[r2SCAN+SOC] RbMgAgTe2 in I-4m2, #119 (remark: doubtful): reciprocal of the direction-averaged inverse hole effective mass = 0.864 m_0
[Hartree-Fock] 4H-SnS2 in P6_3mc, #186, Ag incorporated on the Sn sublattice (Ag_{Sn}), substitution level 1/8 (remark: doubtful): net spin magnetization integrated over the cell = 0.500 Bohr magnetons, maximum site-projected spin moment = 0.337 Bohr magnetons
[r2SCAN+SOC] Sc3AgAl3Ge2 in P31m, #157, neutral Al vacancy (V_{Al}), 27-atom simulation cell: average DOS within approximately ±0.4 eV of the Fermi level = 0.463 states/eV per atom
[r2SCAN meta-GGA] Pt3Cu2Al3 in P4mm, #99, neutral Cu-on-Al antisite defect (Cu_{Al}) (next to 6 Al, 4 Cu and 2 Pt), 32-atom simulation cell: mean radial shift ⟨Δr⟩ of the defect's first neighbours (negative if inward) = -0.021 Å, max. displacement of host atoms = 0.114 Å
[vdW-DF-C09] TaMo2ReSe8 in Pmm2, #25, Nb incorporated on the Mo sublattice (Nb_{Mo}) (site 2 of 2), substitution level 1/4: average DOS within approximately ±0.4 eV of the Fermi level = 0.351 states/eV per atom, net spin magnetization integrated over the cell = 0.000 Bohr magnetons, maximum site-projected spin moment = 0.000 Bohr magnetons
[r2SCAN meta-GGA] MgSc3Au2 in Pmc21: unit-cell parameter a = 4.631 Å, unit cell dimension b = 8.422 Å, c-axis length = 6.406 Å
[DFT (PBEsol)] Ba6Mg5Ag in Cmmm, #65, (100) facet, d_slab = 9.0 Å: work function = 2.58 eV
[r2SCAN meta-GGA] ScIn5N6 in P3m1, #156, neutral In vacancy (V_{In}) (site 4 of 5), 36-atom host supercell, chemical potentials taken from the elemental phases: formation energy = 6.39 eV
[SevenNet-0 (machine-learned potential)] AgCo2NiF8 in Cmmm (remark: not the ground state): average volume per atom = 12.8 Å³ per atom
[r2SCAN meta-GGA] TiNi3Zn2 in P4/mmm, #123, (110) facet, d_slab = 7.7 Å: ⟨d_NN⟩ = 2.446 Å, slab thickness between the outermost nuclei = 6.457 Å, minimum distance between any two atoms = 2.372 Å
[HSE06 hybrid DFT] MgMnSi in P4/nmm, #129 (remark: doubtful: the result may owe much to the strain of another method's geometry): magnetization M = 1.08 μB/atom
[DFT (PBEsol)] monoclinic Cu2SiS3: formation enthalpy = -0.50 eV/atom
[optB86b-vdW] Ni2AuCu in P4mm, #99, (110) facet, d_slab = 7.7 Å (remark: doubtful: it includes the strain energy of another functional's geometry): surface formation energy = 1.86 J m-2
[DFT (PBEsol)] CaCuBi2 in P4/nmm, Sn substituting for Bi (8-fold site), 1 in 16: average DOS within approximately ±0.4 eV of the Fermi level = 0.445 states/eV per atom
[DFT-LDA] Ta2W3C5 in Amm2, neutral W vacancy (site 2 of 2), 30-atom cell: average DOS within approximately ±0.4 eV of the Fermi level = 0.441 states/eV per atom
[DFT (PBEsol)] epsilon-Ni3N, (11-20) facet, d_slab = 9.1 Å: average DOS within approximately ±0.2 eV of the Fermi level = 0.734 states/eV per atom
[r2SCAN+SOC] MoW2Pt6Cu3 in Cmmm, #65: calculated energy band gap = 0.00 eV
[vdW-DF3-opt2] Ta2CoAl3 in R-3m, Ti substituting for Ta, 1 in 8: substitutional energy = -0.01 eV
[HSE06 hybrid DFT] ordered Mg0.75Zn0.25O in Cm, #8, (010) facet, d_slab = 4.9 Å: surface formation energy = 1.37 J m-2
[HSEsol] InSiTe3, 2D sheet: reciprocal of the direction-averaged inverse hole effective mass = 0.326 m_0
[BLYP] Mg5La4Y in P4/mmm, #123, (101) facet, d_slab = 11.4 Å (remark: doubtful: it includes the strain energy of another functional's geometry): surface formation energy = 0.76 J m-2
[rVV10] Pt2S3 in R-3m, #166, Cu incorporated on the Pt sublattice (Cu_{Pt}) (3-fold site), substitution level 1/12: average DOS within approximately ±0.4 eV of the Fermi level = 0.292 states/eV per atom
[rigid-ion Morse (force field)] SrZnO2 in P3_121, #152, (10-10) facet, d_slab = 11.4 Å: surface formation energy = 1.11 J m-2
[EAM (force field)] CoNiCu3 in I4mm, #107, (110) facet, d_slab = 3.5 Å: surface formation energy = 1.76 J m-2